Simulation summary

| formula | space group | method | result |
|---|---|---|---|
| V3O7 | P21 | r²SCAN+U shifted to the HSE06 gap | zero-frequency electronic refractive index 2.73; high-frequency dielectric constant ε<sub>∞</sub> 7.43; n(589 nm) 3.02; static electronic birefringence 0.132; birefringence Δn at 589 nm 0.629; direct absorption onset at α = 1 μm⁻¹ 2.00 eV |
| B<sub>2</sub>Na<sub>2</sub>O<sub>6</sub>Pt | No. 148 | r2SCAN meta-GGA | volume per atom 10.2 Å³/atom |
| C<sub>6</sub>H<sub>4</sub>N<sub>2</sub>O<sub>7</sub> | No. 4 | r²SCAN+rVV10 | electron occupation of the 2p subshell per nitrogen atom 1.9; band center ε_2p − E<sub>VBM</sub> of occupied N states -7.84 eV |
| Cu<sub>2</sub>TeY<sub>5</sub> | No. 140 | r2SCAN meta-GGA | interband ε<sub>2</sub> at 3 eV 7.2; interband ε<sub>2</sub> at 5 eV 7.3 |
| Sr2PdO3 | Immm | r2SCAN meta-GGA | electron effective mass along b 0.18 m_0; m<sub>e</sub>* along a 6.2 m_0; conduction-band effective mass along c 13 m_0 |
| Hf<sub>3</sub>Mn<sub>8</sub>Sc | No. 8 | r2SCAN meta-GGA | DOS at E<sub>F</sub> with SOC 0.66 per eV per atom; SOC-corrected cohesive energy 4.14 eV/atom |
| Au<sub>3</sub>Bi<sub>2</sub>Cs<sub>2</sub>Rb | No. 166 | r²SCAN+rVV10 | volume per atom 36.1 Å³/atom |
| Ca<sub>2</sub>Ni<sub>3</sub>RuSi<sub>4</sub> | No. 115 | r2SCAN meta-GGA | Fermi-level density of states 0.42 per eV per atom |
| Sc4SeS3 | Pm-3m | r2SCAN meta-GGA | interband ε<sub>2</sub> at 0.5 eV 4.8; interband ε<sub>2</sub> at 0.75 eV 2.1; interband ε<sub>2</sub> at 1 eV 1.7; interband ε<sub>2</sub> at 1.25 eV 1.5; interband ε<sub>2</sub> at 1.5 eV 1.5; interband ε<sub>2</sub> at 2 eV 1.8 |
| Al<sub>2</sub>CaIr<sub>2</sub> | No. 127 | r2SCAN meta-GGA | C<sub>abs</sub>/V of a small sphere in water (400–700 nm) 17 μm²/μm³; C<sub>abs</sub>/V of a small sphere in water (700–1350 nm) 5.6 μm²/μm³ |
| CaCuSn<sub>2</sub> | No. 11 | r2SCAN meta-GGA | V<sub>zz</sub> at the Ca nucleus 0.92 ×10²¹ V/m²; asymmetry parameter of the electric field gradient at Ca 0.92; Ca quadrupolar coupling constant C<sub>Q</sub> (absolute value) 0.906 MHz; max. NQR freq. (Ca) 0.177 MHz; V<sub>zz</sub> at the Cu nucleus -1.44 ×10²¹ V/m²; asymmetry parameter of the electric field gradient at Cu 0.33 |
| CsH2Br3 | C2/c | r²SCAN+rVV10 | electron effective mass m<sub>n</sub>* (density of states) 0.38 m_0; effective density of states at the conduction band edge at 300 K 5.8e+18 cm⁻³; energy separation to the next conduction band 0.45 eV; effective hole mass 3.0 m_0; m*<sub>DOS</sub>,h 3.3 m_0; effective DOS N<sub>v</sub> (T = 300 K) 1.5e+20 cm⁻³ |
| FePd<sub>3</sub>Pt<sub>4</sub> | No. 139 | r²SCAN+SOC | magnetic anisotropy energy density 7.43 MJ/m³; MCA energy 5.5 meV per magnetic atom; magnetocrystalline anisotropy field μ₀H_A 31 T; hardness parameter κ 5.05; theoretical (BH)_max 73 kJ/m³; spin magnetisation 0.60 T |
| C14 Laves phase Fe<sub>2</sub>Zr | - | r2SCAN meta-GGA | C<sub>abs</sub>/V of a small sphere in water (400–700 nm) 13 μm²/μm³; C<sub>abs</sub>/V of a small sphere in water (700–1350 nm) 3.6 μm²/μm³ |
| C16H13NO4 | P-1 | r²SCAN+rVV10 | average Bader charge of C 0.12 e; average Bader charge of H 0.08 e; average Bader charge of O -0.83 e; average Bader charge of N 0.37 e |
| CRu<sub>2</sub>Sc<sub>2</sub>Si<sub>2</sub> | No. 12 | r2SCAN meta-GGA | ω<sub>p</sub> 3.05 eV; Fermi-surface rms average of v<sub>F</sub> 3.30 ×10⁵ m/s; resistivity–mean free path product (ρλ) 20.0 ×10⁻¹⁶ Ω m²; minimum plasma frequency 2.69 eV; largest principal plasma frequency 3.47 eV; resistivity–mean free path product along the best axis 16.3 ×10⁻¹⁶ Ω m² |
| pavonite (AgBi<sub>3</sub>S<sub>5</sub>) | - | r²SCAN shifted to the HSE06 gap+SOC | theoretical absorption onset energy minus bandgap 0.08 eV; direct absorption onset at α = 10 μm⁻¹ 1.59 eV; direct contribution to the absorption coefficient at 589 nm 28 per μm; photovoltaic efficiency limit of a 0.5 μm film from direct optical transitions 21.3 % |
| As<sub>2</sub>GaLiRb<sub>2</sub> | No. 72 | r²SCAN+rVV10 | ΔE<sub>f</sub> -0.70 eV/atom |
| HfPd<sub>4</sub>Zn<sub>3</sub> | No. 51 | r2SCAN meta-GGA | ω<sub>p</sub> 3.93 eV; Fermi-surface rms average of v<sub>F</sub> 5.68 ×10⁵ m/s; resistivity–mean free path product (ρλ) 19.5 ×10⁻¹⁶ Ω m²; minimum plasma frequency 2.58 eV; largest principal plasma frequency 4.48 eV; resistivity–mean free path product along the best axis 15.5 ×10⁻¹⁶ Ω m² |
| Ti6Fe5Cu | Immm | r2SCAN meta-GGA | net magnetization 0.13 μ_B/atom |
| BaPbSe<sub>4</sub>Sn<sub>2</sub> | No. 10 | r²SCAN+rVV10 shifted to the HSE06 gap | refractive index at 589 nm in a direction 54° from the a axis 4.54; n (E ∥ b, λ = 589 nm) 4.59; refractive index (589 nm, 35° from c) 4.98 |
| Al<sub>3</sub>CrV<sub>12</sub> | No. 47 | r2SCAN meta-GGA | ω<sub>p</sub> 2.18 eV; Fermi-surface rms average of v<sub>F</sub> 1.83 ×10⁵ m/s; resistivity–mean free path product (ρλ) 20.6 ×10⁻¹⁶ Ω m²; minimum plasma frequency 1.96 eV; largest principal plasma frequency 2.32 eV; resistivity–mean free path product along the best axis 18.2 ×10⁻¹⁶ Ω m² |
| Ru<sub>3</sub>Sc<sub>2</sub>Si<sub>5</sub> | No. 72 | r2SCAN meta-GGA | mean interband ε″ (800–2500 nm) 21 |
| Al<sub>4</sub>FeNi<sub>5</sub> | No. 123 | r²SCAN+SOC | spin magnetisation 0.39 T |